Computed values

DFT (PBEsol) gives Ba1 Ga1 Pd1 [P6̄m2, hexagonal] a K0 of 52 GPa. PET-OMat-S (machine-learned potential) predicts that Al2ScSn [P4/mmm] has a K0 of 72 GPa. DFT (PBEsol) predicts that Ga1 Hf1 Pt1 Rh1 [I4̄m2, tetragonal] has a K0 of 208 GPa. Stillinger-Weber (force field) predicts that CdHg3ZnTe5 [R3m] has a K0 of 45 GPa.